When the (110) face of Sc2Rh5AlB2 (P4/mbm) (terminated by a half layer of Al, with ScRh2 beneath) is calculated with DFT (r2SCAN), the work function is 4.12 eV. When the (011) face of Mg5In6Sn (Immm) (In-terminated, with Mg and In beneath) is calculated with DFT (r2SCAN), the work function is 3.93 eV. When the (0001) face of HgCdTeS (R3m) (Cd-terminated, with S beneath) is calculated with r2SCAN+rVV10, the work function is 3.20 eV. We ran DFT (r2SCAN) on the (10-10) surface of ScAuGe (P63mc) (ending in half a plane of Sc over AuGe) and found that its work function is 2.89 eV. We ran DFT (r2SCAN) on the (103) face of LaMnIrSi2 (I-4m2) (Ir-terminated, with Si beneath) and found that its work function is 4.05 eV. We ran DFT (r2SCAN) on the (001) surface of NdMn2Si2 (I4/mmm) (ending in half a plane of Nd over Si) and found that its work function is 2.49 eV. We ran DFT (r2SCAN) on the (010) face of Cu2NiF5 (Cmcm) (terminated by 2 F, with 2 Cu beneath) and found that its work function is 5.78 eV. When the (001) surface of Mn5Si2 (P41212) (ending in Mn (out of MnSi) over 2 Mn, MnSi and 2 Mn) is calculated with DFT (r2SCAN), the work function is 4.04 eV. We ran DFT (r2SCAN) on the (100) face of La2Ni4SnSb3 (P-4m2) (LaNi2Sb2-terminated, with LaNi2SnSb beneath) and found that its work function is 3.96 eV. We ran DFT (r2SCAN) on the (001) surface of ThIr2Si2 (P4/nmm) (ending in Si over 2 Ir) and found that its work function is 4.79 eV. When the (110) face of Th3P4-type La3Se4 (Se-terminated, with La beneath) is calculated with r2SCAN+rVV10, the work function is 3.08 eV. We ran DFT (r2SCAN) on the (10-10) surface of Co6Si2B (P-62m) (ending in Co over Si) and found that its work function is 4.78 eV. When the (010) face of TbNiAl2 (Cmcm) (Tb-terminated, with 2 Al beneath) is calculated with DFT (r2SCAN), the work function is 2.63 eV. When the (100) surface of TbCo2In (Pmma) (ending in Co over TbCoIn) is calculated with DFT (r2SCAN), the work function is 4.04 eV. When the (001) face of L10-ordered MnGa (Mn-terminated, with Ga beneath) is calculated with DFT (r2SCAN), the work function is 3.88 eV. We ran DFT (r2SCAN) on the (0001) face of Zr5CuSn3 (P63/mcm) (Zr3Sn3-terminated, with Zr2Cu beneath) and found that its work function is 4.10 eV. We ran r2SCAN+rVV10 on the (10-11) face of Y2PTe (P63/mmc) (Te-terminated, with Y and P beneath) and found that its work function is 3.58 eV. We ran DFT (r2SCAN) on the (100) surface of Y2CdGe2 (P4/mbm) (ending in Cd over Ge) and found that its work function is 4.23 eV. When the (001) surface of Sc2RhCuGa4 (Amm2) (ending in Sc over 2 Ga and Cu) is calculated with DFT (r2SCAN), the work function is 3.74 eV. When the (100) face of VIrSi (Pnma) (V-terminated, with Ir beneath) is calculated with DFT (r2SCAN), the work function is 3.90 eV. When the (100) surface of MgIn2Sn (P4mm) (ending in InSn over MgIn) is calculated with DFT (r2SCAN), the work function is 4.09 eV. When the (111) surface of Co2HfGa (Fm-3m) (ending in Co over Ga) is calculated with DFT (r2SCAN), the work function is 3.66 eV. We ran DFT (r2SCAN) on the (100) face of A-site-ordered perovskite YCu3Mn4O12 (terminated by 2 O, with 2 O and 4 Mn beneath) and found that its work function is 5.88 eV. When the (211) face of Pd3Bi2S2 (I213) (Pd-terminated, with S beneath) is calculated with DFT (r2SCAN), the work function is 4.66 eV.